Q: What does DFT-HSE06 give for MgVO3 [Cmcm]?
A: The calculated bandgap is 4.1 eV.